We ran DFT-r2SCAN on tantalum sulfide (Ta3S4) [P6_3/m, hexagonal] and found that its ε_2 at 3 eV excluding the intraband (Drude) term is 11 and its ε_2 at 5 eV excluding the intraband (Drude) term is 6.8.
We ran DFT-r2SCAN on barium palladium tin sulfide (BaPd2SnS4) [I-42m, tetragonal] and found that its ε_2 at 3 eV excluding the intraband (Drude) term is 4.4 and its ε_2 at 5 eV excluding the intraband (Drude) term is 5.7.
When the Hf-Mo-Ga compound HfMoGa [Imma, orthorhombic] is calculated with DFT-r2SCAN, the ε_2 at 3 eV excluding the intraband (Drude) term is 15 and the ε_2 at 5 eV excluding the intraband (Drude) term is 8.3.
When titanium tantalum carbide (Ti3TaC4) [Cmmm, orthorhombic] is calculated with DFT-r2SCAN, the ε_2 at 0.5 eV excluding the intraband (Drude) term is 8.2, the ε_2 at 0.75 eV excluding the intraband (Drude) term is 6.7, the ε_2 at 1 eV excluding the intraband (Drude) term is 7.1, the ε_2 at 1.25 eV excluding the intraband (Drude) term is 7.5, the ε_2 at 1.5 eV excluding the intraband (Drude) term is 7.9 and the ε_2 at 2 eV excluding the intraband (Drude) term is 12.
When scandium rhodium indium germanide (Sc3RhIn3Ge2) [P-62m, hexagonal] is calculated with DFT-r2SCAN, the ε_2 at 3 eV excluding the intraband (Drude) term is 20 and the ε_2 at 5 eV excluding the intraband (Drude) term is 9.1.
When titanium vanadium aluminum carbide (Ti3VAl2C2) [P3m1, trigonal] is calculated with DFT-r2SCAN, the ε_2 at 3 eV excluding the intraband (Drude) term is 15 and the ε_2 at 5 eV excluding the intraband (Drude) term is 14.
We ran r²SCAN+rVV10 on barium silver tin sulfide (BaAgSn2S4) [Cmcm, orthorhombic] and found that its ε_2 at 0.5 eV excluding the intraband (Drude) term is 3.1, its ε_2 at 0.75 eV excluding the intraband (Drude) term is 5.3, its ε_2 at 1 eV excluding the intraband (Drude) term is 3.6, its ε_2 at 1.25 eV excluding the intraband (Drude) term is 3.8, its ε_2 at 1.5 eV excluding the intraband (Drude) term is 2.8 and its ε_2 at 2 eV excluding the intraband (Drude) term is 4.1.
We ran r²SCAN+U on Sr2NiO3Cl [P4/nmm, tetragonal] and found that its ε_2 at 3 eV excluding the intraband (Drude) term is 1.6 and its ε_2 at 5 eV excluding the intraband (Drude) term is 1.1.
When the Na-Pt-Pb compound NaPtPb2 [Cmcm, orthorhombic] is calculated with DFT-r2SCAN, the ε_2 at 0.5 eV excluding the intraband (Drude) term is 53, the ε_2 at 0.75 eV excluding the intraband (Drude) term is 52, the ε_2 at 1 eV excluding the intraband (Drude) term is 36, the ε_2 at 1.25 eV excluding the intraband (Drude) term is 26, the ε_2 at 1.5 eV excluding the intraband (Drude) term is 21 and the ε_2 at 2 eV excluding the intraband (Drude) term is 14.
When the W-Ru-Ir compound W2Ru5Ir [Amm2, orthorhombic] is calculated with DFT-r2SCAN, the ε_2 at 3 eV excluding the intraband (Drude) term is 41 and the ε_2 at 5 eV excluding the intraband (Drude) term is 13.
We ran DFT-r2SCAN on titanium palladium antimonide (TiPd9Sb2) [P4/mmm, tetragonal] and found that its ε_2 at 0.5 eV excluding the intraband (Drude) term is 51, its ε_2 at 0.75 eV excluding the intraband (Drude) term is 51, its ε_2 at 1 eV excluding the intraband (Drude) term is 45, its ε_2 at 1.25 eV excluding the intraband (Drude) term is 35, its ε_2 at 1.5 eV excluding the intraband (Drude) term is 36 and its ε_2 at 2 eV excluding the intraband (Drude) term is 34.
We ran DFT-r2SCAN on Pa2AsON [P3m1, trigonal] and found that its ε_2 at 0.5 eV excluding the intraband (Drude) term is 34, its ε_2 at 0.75 eV excluding the intraband (Drude) term is 22, its ε_2 at 1 eV excluding the intraband (Drude) term is 22, its ε_2 at 1.25 eV excluding the intraband (Drude) term is 13, its ε_2 at 1.5 eV excluding the intraband (Drude) term is 4.5 and its ε_2 at 2 eV excluding the intraband (Drude) term is 5.5.
When Ge5Te6 [C2/m, monoclinic] is calculated with r²SCAN+rVV10, the ε_2 at 3 eV excluding the intraband (Drude) term is 19 and the ε_2 at 5 eV excluding the intraband (Drude) term is 3.5.
When Ca3Ag8Bi [R3m] is calculated with DFT-r2SCAN, the ε_2 at 0.5 eV excluding the intraband (Drude) term is 97, the ε_2 at 0.75 eV excluding the intraband (Drude) term is 84, the ε_2 at 1 eV excluding the intraband (Drude) term is 47, the ε_2 at 1.25 eV excluding the intraband (Drude) term is 31, the ε_2 at 1.5 eV excluding the intraband (Drude) term is 23 and the ε_2 at 2 eV excluding the intraband (Drude) term is 14.
When hafnium zinc carbide (Hf2Zn2C) [R-3m, rhombohedral] is calculated with DFT-r2SCAN, the ε_2 at 0.5 eV excluding the intraband (Drude) term is 18, the ε_2 at 0.75 eV excluding the intraband (Drude) term is 29, the ε_2 at 1 eV excluding the intraband (Drude) term is 42, the ε_2 at 1.25 eV excluding the intraband (Drude) term is 48, the ε_2 at 1.5 eV excluding the intraband (Drude) term is 52 and the ε_2 at 2 eV excluding the intraband (Drude) term is 29.
We ran DFT-r2SCAN on Ni4Ga3Al [P4/mmm] and found that its ε_2 at 3 eV excluding the intraband (Drude) term is 8.3 and its ε_2 at 5 eV excluding the intraband (Drude) term is 7.3.